Computed values

Task: estimate the HSE result for Si on Hf's site near the interface of monoclinic HfO2(001) on amorphous SiO2 (site 5.8 Å inside monoclinic HfO2, counted from interface 1, coordinated to 7 O) (remark: one site in one model; this method missed its lab check).
Answer: vertical level above valence band of monoclinic HfO2 (charge -1 to -2) 6.05 eV, relaxation energy after the vertical transition (charge -1 to -2) 1.11 eV, vertical level above valence band of monoclinic HfO2 (charge -2 to -1) 3.64 eV, relaxation energy after the vertical transition (charge -2 to -1) 1.31 eV and mass-weighted displacement ΔQ between the charge states (-1/-2) 2.3 amu^½ Å